Task: estimate the HISS result for O vacancy near the amorphous Al2O3/amorphous InGa3Zn2O8 interface (site with 2 Ga and 1 In neighbors in amorphous InGa3Zn2O8, 4.0 Å away from interface 1) (remark: one site in one model; shallow levels aren't counted; a nearby site is lower; a lower state of another sort isn't counted; a lower structure may be missing).
Answer: lowest-formation-energy charge state with the Fermi level at the valence band edge of amorphous InGa3Zn2O8 2 e and most stable charge state when E_F lies at the CBM of a-InGa3Zn2O8 0.00 e

Q: What does HISS give for V_Ga decorated with H near the a-HfO2/a-InGa3Zn2O8 interface (3.0 Å deep in a-InGa3Zn2O8, measured from interface 1) (remark: one site in one model; shallow levels aren't counted; the passivant doesn't stay bonded at the defect; the defect moves or rebonds away from this site; includes a wider rearrangement of the stack; its depth differs with its charge)?
A: The lowest-formation-energy charge state with the Fermi level at the valence band edge of amorphous InGa3Zn2O8 is 4 e and the most stable charge state when E_F lies at the CBM of a-InGa3Zn2O8 is -2 e.